First-principles data

Calculations on W3NbC4 (Cmm2) with HSE06 hybrid DFT yield a density of electronic states g(E) within roughly 0.2 eV on either side of the Fermi level of 0.297 states/eV per atom.
Calculations on MoNi₃ (No. 194) with optB86b-vdW yield a density of electronic states g(E) within roughly 0.2 eV on either side of the Fermi level of 1.059 states/eV per atom.